{"compound": "Cu2CoO2F", "space_group": "P-3m1", "method": "PBE+U", "length of lattice vector a [Å]": 3.051, "cell parameter along the c axis [Å]": 15.56}